When CrFeCoSi (F-43m) is calculated with DFT (PBE), the mass per unit volume is 7.33 g/cc, the decomposition energy (negative if stable) is 76 meV atom⁻¹, the cohesive energy Ec is 4.94 eV atom⁻¹ and the D(EF) is 0.63 per eV per atom.
We ran r2SCAN meta-GGA on vanadium molybdenum phosphide (VMo2P3) (P63/mmc, #194) and found that its total magnetic moment per atom is 0.0 μB per atom.